Computed values

r2SCAN run on Hf₂ZrSnO₈ in P1, triclinic, ε_[001] = +1.6%, uniaxial (remark: doubtful) finished: direction-averaged hole mass m_h (harmonic mean) = 2.241 m0
PBEsol run on HfVO₄ in P2₁/c, monoclinic, +1.6% [010] uniaxial strain, lateral dimensions fixed (remark: doubtful) finished: total energy per atom referenced to zero strain = 2.382 meV atom⁻¹
PBEsol run on BeZn3Te4 in P3m1, +3.6% shear strain between [1-100] and [0001] finished: calculated E_g = 1.5 eV
PBE run on Tm₂Co₇In₁₆ in Cmmm, orthorhombic finished: cell parameter a = 11.99 Å, unit-cell edge length b = 19.69 Å, lattice constant c = 4.286 Å